Calculated properties

Calculations on orthorhombic NaScZrO₄ (No. 26) with r²SCAN yield an E_f of -3.37 eV per atom.

With r²SCAN, we obtain for La4CoGa (C2/c) an E_f of -0.22 eV per atom.

Calculations on Cs4U3PuS8 (R-3m) with r²SCAN+rVV10 yield an E_f of -1.82 eV per atom.

Calculations on NaAgPuBr5 (C2/c) with r²SCAN+U yield an E_f of -1.51 eV per atom.

Calculations on monoclinic K₂TlPaS₄ (No. 10) with r²SCAN+rVV10 yield an E_f of -1.50 eV per atom.

With r²SCAN+rVV10, we obtain for triclinic C₁₆H₂₄N₆O₁₀ (No. 2) an E_f of -0.39 eV per atom.

Calculations on CaAu8Sn3 (R3m) with r²SCAN yield an E_f of -0.17 eV per atom.

With r²SCAN, we obtain for Sr2Rh4ZnAs3 (P-4m2) an E_f of -0.81 eV per atom.

With r²SCAN, we obtain for tetragonal YPtAuGa₂ (No. 129) an E_f of -0.87 eV per atom.

With r²SCAN, we obtain for trigonal Cr₄Ge₂CN (No. 164) an E_f of -0.20 eV per atom.

With r²SCAN, we obtain for cubic Sr₂YRhO₆ (No. 225) an E_f of -2.51 eV per atom.

With r²SCAN, we obtain for rhombohedral LiTbSe₂ (No. 166) an E_f of -1.96 eV per atom.

Calculations on triclinic FeC₆O₃SCl₂ (No. 2) with r²SCAN+rVV10 yield an E_f of -0.42 eV per atom.

With r²SCAN, we obtain for Ni2CrS4 (Imma) an E_f of -0.67 eV per atom.

With r²SCAN, we obtain for orthorhombic Sr₂Zn₃ (No. 71) an E_f of -0.22 eV per atom.

With r²SCAN+U, we obtain for monoclinic LiNiPt₂O₆ (No. 12) an E_f of -1.01 eV per atom.